r2SCAN+U predicts that a random alloy of Sr1.5Ba0.5Ti6O13 (space group C2/m) has an average magnitude of the local Ti spin moment (atomic spheres) of 0.16 Bohr magnetons.

r²SCAN gives a random alloy of Fe0.75Sn0.25Pt3 (space group Pm-3m) an average magnitude of the local Fe spin moment (atomic spheres) of 3.63 Bohr magnetons and an average magnitude of the local Pt spin moment (atomic spheres) of 0.10 Bohr magnetons.

r²SCAN predicts that a random alloy of Ru0.25Cr0.75Si (space group P213) has an average magnitude of the local Cr spin moment (atomic spheres) of 1.66 Bohr magnetons.

r²SCAN gives the random-alloy phase of Y0.75Ca1.25Ru2O7 (space group No. 227) an average magnitude of the local Ru spin moment (atomic spheres) of 1.30 Bohr magnetons and an average magnitude of the local O spin moment (atomic spheres) of 0.06 Bohr magnetons.

r²SCAN gives the random-alloy phase of Hf0.938Mo0.062O2 (space group No. 14) an average magnitude of the local Mo spin moment (atomic spheres) of 1.08 Bohr magnetons.

r2SCAN+U gives the random-alloy phase of Ta2V0.25Mg0.75O6 (space group No. 136) an average magnitude of the local V spin moment (atomic spheres) of 2.12 Bohr magnetons.

r2SCAN+U predicts that a random alloy of Sr2V0.5Ti0.5O4 (space group I4/mmm) has an average magnitude of the local V spin moment (atomic spheres) of 0.77 Bohr magnetons.

r²SCAN gives the random-alloy phase of Sr2Cu0.25Pd0.75O3 (space group No. 71) an average magnitude of the local Cu spin moment (atomic spheres) of 0.51 Bohr magnetons.

r²SCAN predicts that the random-alloy phase of Zn0.733Pd0.267S (space group No. 216) has an average magnitude of the local Pd spin moment (atomic spheres) of 0.14 Bohr magnetons.

r2SCAN+U predicts that the random-alloy phase of LaTi0.25Cr0.75O3 (space group No. 62) has an average magnitude of the local Cr spin moment (atomic spheres) of 2.36 Bohr magnetons and an average magnitude of the local Ti spin moment (atomic spheres) of 0.62 Bohr magnetons.

r²SCAN gives a random alloy of GdGa0.625Sc0.375O3 (space group Pnma) an average magnitude of the local Gd spin moment (atomic spheres) of 6.86 Bohr magnetons.

r²SCAN gives the random-alloy phase of ZrZn0.5V1.5 (space group No. 227) an average magnitude of the local Zr spin moment (atomic spheres) of 0.15 Bohr magnetons and an average magnitude of the local V spin moment (atomic spheres) of 1.06 Bohr magnetons.

r²SCAN predicts that the random-alloy phase of Ni1.5Fe0.5B (space group No. 140) has an average magnitude of the local Fe spin moment (atomic spheres) of 2.49 Bohr magnetons and an average magnitude of the local Ni spin moment (atomic spheres) of 0.20 Bohr magnetons.

r²SCAN predicts that the random-alloy phase of Gd0.5Y0.5VO4 (space group No. 141) has an average magnitude of the local Gd spin moment (atomic spheres) of 6.87 Bohr magnetons.

r²SCAN predicts that the random-alloy phase of In0.75Gd1.25O3 (space group No. 206) has an average magnitude of the local Gd spin moment (atomic spheres) of 6.84 Bohr magnetons.

r²SCAN predicts that the random-alloy phase of Cr1.5V1.5Ge (space group No. 223) has an average magnitude of the local V spin moment (atomic spheres) of 0.29 Bohr magnetons and an average magnitude of the local Cr spin moment (atomic spheres) of 1.19 Bohr magnetons.

r²SCAN predicts that the random-alloy phase of Gd0.875Y0.125VO4 (space group No. 141) has an average magnitude of the local Gd spin moment (atomic spheres) of 6.88 Bohr magnetons.

r2SCAN+U predicts that the random-alloy phase of Co0.75Mg0.25F2 (space group No. 136) has an average magnitude of the local Co spin moment (atomic spheres) of 2.64 Bohr magnetons.

r2SCAN+U gives a random alloy of Sr6YMn0.5Sc0.5(BO3)6 (space group P-1) an average magnitude of the local Mn spin moment (atomic spheres) of 3.40 Bohr magnetons.

r2SCAN+U predicts that a random alloy of Cr0.5Ru0.5O2 (space group P42/mnm) has an average magnitude of the local Cr spin moment (atomic spheres) of 2.13 Bohr magnetons, an average magnitude of the local Ru spin moment (atomic spheres) of 0.97 Bohr magnetons and an average magnitude of the local O spin moment (atomic spheres) of 0.10 Bohr magnetons.

r²SCAN predicts that the random-alloy phase of BaFe0.5Ir1.5P2 (space group No. 139) has an average magnitude of the local Fe spin moment (atomic spheres) of 0.77 Bohr magnetons.

r²SCAN gives the random-alloy phase of Co21GaHfB6 (space group No. 225) an average magnitude of the local Co spin moment (atomic spheres) of 1.41 Bohr magnetons, an average magnitude of the local Hf spin moment (atomic spheres) of 0.17 Bohr magnetons and an average magnitude of the local B spin moment (atomic spheres) of 0.09 Bohr magnetons.

r2SCAN+U gives a random alloy of Sr2V0.467Co0.533O4 (space group I4/mmm) (remark: One of its two starts of the spins gave no result, and may have been far lower, so its energies are only upper limits) an average magnitude of the local Co spin moment (atomic spheres) of 2.93 Bohr magnetons and an average magnitude of the local O spin moment (atomic spheres) of 0.09 Bohr magnetons.

r²SCAN predicts that a random alloy of LaCu0.5Al0.5O3 (space group R-3c) has an average magnitude of the local Cu spin moment (atomic spheres) of 0.86 Bohr magnetons and an average magnitude of the local O spin moment (atomic spheres) of 0.06 Bohr magnetons.

r2SCAN+rVV10 predicts that the random-alloy phase of B0.933V0.067N (space group No. 194) has an average magnitude of the local V spin moment (atomic spheres) of 0.72 Bohr magnetons.

r2SCAN+U gives the random-alloy phase of LaV0.375Sc0.625O3 (space group No. 62) an average magnitude of the local V spin moment (atomic spheres) of 1.50 Bohr magnetons.

r2SCAN+U gives a random alloy of Sr2V0.625Ti0.375O4 (space group I4/mmm) an average magnitude of the local V spin moment (atomic spheres) of 0.77 Bohr magnetons.

r2SCAN+U gives a random alloy of MgV1.5Cr0.5O4 (space group I41/a) an average magnitude of the local Cr spin moment (atomic spheres) of 2.42 Bohr magnetons and an average magnitude of the local V spin moment (atomic spheres) of 1.51 Bohr magnetons.

r²SCAN gives the random-alloy phase of Co2FeAl0.25Si0.75 (space group No. 225) an average magnitude of the local Co spin moment (atomic spheres) of 1.48 Bohr magnetons, an average magnitude of the local Fe spin moment (atomic spheres) of 3.06 Bohr magnetons and an average magnitude of the local Al spin moment (atomic spheres) of 0.06 Bohr magnetons.

r²SCAN gives a random alloy of Ni0.733Co0.267Al (space group Pm-3m) an average magnitude of the local Co spin moment (atomic spheres) of 1.03 Bohr magnetons and an average magnitude of the local Ni spin moment (atomic spheres) of 0.06 Bohr magnetons.

r2SCAN+U gives a random alloy of LaTi0.25Sc0.75O3 (space group Pnma) an average magnitude of the local Ti spin moment (atomic spheres) of 0.66 Bohr magnetons.

r²SCAN predicts that the random-alloy phase of V0.233Mn0.767B (space group No. 63) has an average magnitude of the local Mn spin moment (atomic spheres) of 2.22 Bohr magnetons, an average magnitude of the local V spin moment (atomic spheres) of 0.22 Bohr magnetons and an average magnitude of the local B spin moment (atomic spheres) of 0.07 Bohr magnetons.